First-principles data

defect chalcopyrite ZnGa<sub>2</sub>S<sub>4</sub> (I-4), neutral S<sub>i</sub>, 35-atom cell, from the pure elements; PBEsol; formation energy: 1.91 eV
cubic perovskite RbMgF3 (Pm-3m), neutral Mg vacancy, 40-atom cell, from the pure elements; r2SCAN; formation energy: 13.80 eV
PtNi3Si4 (R3), neutral Pt-on-Si antisite (next to 6 Ni, 1 Pt and 6 Si), 32-atom cell, from the pure elements; r2SCAN; formation energy: -2.20 eV
InGaPAs (R3m), neutral P<sub>Ga</sub>, 28-atom cell, from the pure elements; PBE+D3(BJ) (remark: doubtful: it includes the strain energy of another functional's geometry); formation energy: 2.26 eV
ordered MoS<sub>0.25</sub>Se<sub>1.75</sub> (P3m1), neutral V<sub>Mo</sub> (site 4 of 4), 36-atom cell, from the pure elements; MACE-MPA-0 (machine-learned potential) (remark: doubtful: it includes the strain energy of another functional's geometry); formation energy: 3.76 eV
CsCaH<sub>3</sub> (R-3m), neutral V<sub>H</sub>, under -1% of biaxial strain in the (111) plane (on the ordered crystal's own axes), 45-atom cell, from the pure elements; LDA; formation energy: 1.50 eV
L10 NiCu, neutral V<sub>Cu</sub>, 32-atom cell, Ni-rich; MACE-MPA-0 (machine-learned potential); formation energy: 1.57 eV
CsHg<sub>2</sub> (Fd-3m), neutral V<sub>Cs</sub>, 24-atom cell, Hg-rich; MACE-MPA-0 (machine-learned potential); formation energy: -0.64 eV
ordered Sn<sub>0.5</sub>Si<sub>0.5</sub>C (P-4m2), neutral V<sub>Sn</sub>, 32-atom cell, from the pure elements; LDA (remark: doubtful: it includes the strain energy of another functional's geometry); formation energy: 5.56 eV
InAl2As3 (P3m1), neutral In interstitial, 54-atom cell, from the pure elements; PET-OMat-S (machine-learned potential); formation energy: 2.93 eV
ordered Ge<sub>0.5</sub>Si<sub>0.5</sub>O<sub>2</sub> (Cmmm), neutral V<sub>Ge</sub>, 24-atom cell, from the pure elements; PBEsol; formation energy: 11.07 eV
ScGaAl2P4 (P4/mmm), neutral P vacancy (next to 4 Al, 1 Ga and 1 Sc), under +3% of biaxial strain in the (001) plane, 32-atom cell, from the pure elements; vdW-DF-cx (remark: doubtful: it includes the strain energy of another functional's geometry); formation energy: 1.30 eV